Simulation summary

Ga2Al2GeO8 (space group C2/m) | GGA-PBEsol | minimum optical phonon frequency ω_min at the Γ point (imaginary modes negative): 151.7 cm^-1 | mean high-frequency relative permittivity: 3.587 | directionally averaged long-wavelength refractive index: 1.894
Al2AsSb (space group R3m), +2% biaxial strain in the (11-20) plane, other dimensions held | PET-OMAD-S (machine-learned potential) | minimum optical phonon frequency ω_min at the Γ point (imaginary modes negative): 64.35 cm^-1
hexagonal WC (space group P-6m2) | LDA | minimum optical phonon frequency ω_min at the Γ point (imaginary modes negative): 600.1 cm^-1
MoNbN2 (space group P4/mmm) | GGA-PBEsol | minimum optical phonon frequency ω_min at the Γ point (imaginary modes negative): -337.9 cm^-1